Computed values

[r²SCAN+SOC] La3Cu2Cd4 (C2/m), in the La3Cu2Zn4 lattice: calculated band-gap energy = 0.0 eV
[PBEsol] ordered PdGe1.5Si0.5 (Aem2): calculated band-gap energy = 0.0 eV
[GLLB-SC] TiSeO (P31), on the lattice of GeSeO: calculated band-gap energy = 2.2 eV
[PBEsol] AlWTiHf2N5 (Imm2), +2% strain along the [010] axis, no transverse cell relaxation: calculated band-gap energy = 0.0 eV